r2SCAN meta-GGA predicts that Y2Zn2Te (P-6m2) has an unscreened plasma energy of the conduction electrons of 2.83 eV, a minimum unscreened plasma energy over polarizations of 2.02 eV, a lowest bulk plasmon energy of 13.83 eV, a solar-weighted absorptance of an optically thick sample of 54 %, a daylight transmission at 10 nm thickness of 58 % and a bandwidth of hyperbolic dispersion of 0.00 eV.
r2SCAN meta-GGA predicts that Co1 Ga1 Ru1 Zn1 (#119) has a principal EFG component V_zz at the Co site of -4.08 ×10²¹ V/m², a η of the EFG at Co of 0.00, a Co NQCC (absolute value) of 41.5 MHz, a highest zero-field quadrupole resonance frequency of the Co nuclei of 8.89 MHz, a principal EFG component V_zz at the Ru site of 1.28 ×10²¹ V/m² and a η of the EFG at Ru of 0.00.
r2SCAN meta-GGA gives Au1 Ga8 Y2 (#123) an absorption cross section per unit volume of a small sphere in water from 400 to 700 nm of 11 μm²/μm³ and an absorption cross section per unit volume of a small sphere in water from 700 to 1350 nm of 3.4 μm²/μm³.
r²SCAN+U+rVV10 gives TlSrFe2Cl8 (C2/m) a net magnetization of 0.75 μB per atom.
r2SCAN meta-GGA gives Al2 Rh3 Sc1 (#123) a L* of 74, an a* value of 1, a b* (CIELAB color) of 6 and a C* of 6.
r2SCAN meta-GGA gives Hg1 Np1 O8 P2 (#12) an effective mass of holes in the a direction of 42 m0.
r2SCAN meta-GGA gives Ag2 Ba3 In1 (#65) a bandwidth of hyperbolic dispersion of 0.00 eV and an interband ε_2 averaged over 800–2500 nm of 29.
r2SCAN meta-GGA predicts that Ba2 Gd1 O6 Pa1 (#225) has an avg. Bader charge (Ba) of 1.60 e, an avg. Bader charge (Gd) of 2.12 e, an avg. Bader charge (Pa) of 2.89 e and an avg. Bader charge (O) of -1.37 e.
r2SCAN meta-GGA predicts that Au8 Cu2 Mg1 (#12) has an ε_1 at 633 nm of -12 and an imaginary part of the dielectric function at 633 nm of 6.4.
r2SCAN meta-GGA predicts that Cu2 Ga2 Sc1 Y1 (#164) has a L* of 75, an a* value of 5, a b* (CIELAB color) of 10 and a C* of 12.
r²SCAN+rVV10 predicts that C9H6O8Pb2 (#2) has a 6s orbital population per Pb atom (occupied states) of 1.9, a band center ε_6s − E_VBM of occupied Pb states of -5.10 eV, a 6p orbital population per Pb atom (occupied states) of 0.9, a band center ε_6p − E_VBM of occupied Pb states of -3.00 eV, a 1s orbital population per H atom (occupied states) of 0.5 and a band center ε_1s − E_VBM of occupied H states of -5.93 eV.
r2SCAN meta-GGA predicts that NiGaSi (F-43m) has a formation energy from the elements of -0.35 eV atom⁻¹.
r2SCAN meta-GGA predicts that Bi1 O6 Y3 (#36) has an average electron effective mass of 1.10 m0.
r2SCAN meta-GGA predicts that In5 Pd6 Y1 (#65) has an yttrium 4d density of states at the Fermi energy per eV per yttrium atom of 0.51, a palladium 4d density of states at the Fermi energy per eV per palladium atom of 0.19, an indium 5s density of states at the Fermi energy per eV per indium atom of 0.071 and an indium 5p density of states at the Fermi energy per eV per indium atom of 0.31.
r2SCAN meta-GGA gives Pd4 Sr1 Zn6 (#187) an imaginary dielectric function ε_2 (interband only) at 3 eV of 6.1 and an imaginary dielectric function ε_2 (interband only) at 5 eV of 4.0.
r²SCAN+U predicts that BaPrMn2O6 (P4/mmm) has an imaginary dielectric function ε_2 (interband only) at 0.5 eV of 2.8, an imaginary dielectric function ε_2 (interband only) at 0.75 eV of 2.8, an imaginary dielectric function ε_2 (interband only) at 1 eV of 2.9, an imaginary dielectric function ε_2 (interband only) at 1.25 eV of 2.8, an imaginary dielectric function ε_2 (interband only) at 1.5 eV of 3.0 and an imaginary dielectric function ε_2 (interband only) at 2 eV of 3.4.
r2SCAN meta-GGA predicts that Ag1 Ni1 Y2 (#11) has an imaginary dielectric function ε_2 (interband only) at 3 eV of 9.1 and an imaginary dielectric function ε_2 (interband only) at 5 eV of 4.5.
r²SCAN+rVV10 gives Fr4 S5 Sb2 (#8) a cell volume per atom of 40.4 Å^3/atom.
r2SCAN meta-GGA gives recoil-free γ-ray resonance absorption by iridium-193 in Co1 Ir1 Ru1 Ta1 (#47) an Ir isomer shift relative to Ir metal of 1.26 mm/s.
r²SCAN+U gives CoSbF5 (C2/c) an average electron effective mass of 6.90 m0.
r2SCAN meta-GGA gives Ir1 Sn1 Y1 (#189) a reflection dip wavelength λ_dip of 630 nm and a R at the reflectance dip of 41 %.
r2SCAN meta-GGA gives Ca1 Co1 In4 (#63) a 3d orbital population per Co atom (occupied states) of 7.9, a normalized first moment of the occupied Co 3d projected density of states about E_F of -1.98 eV, a 5s orbital population per In atom (occupied states) of 1.2, a normalized first moment of the occupied In 5s projected density of states about E_F of -5.44 eV, a 5p orbital population per In atom (occupied states) of 2.2 and a normalized first moment of the occupied In 5p projected density of states about E_F of -3.02 eV.
r2SCAN meta-GGA gives Eu1 In4 Ir1 (#63) a reflectivity for light of wavelength 450 nm of 56 %, a reflectivity for light of wavelength 550 nm of 59 %, a reflectivity for light of wavelength 633 nm of 59 % and a reflectivity for light of wavelength 650 nm of 60 %.
r2SCAN meta-GGA predicts that Sr2Zn5Ge3 (Ibam) has a formation energy from the elements of -0.41 eV atom⁻¹.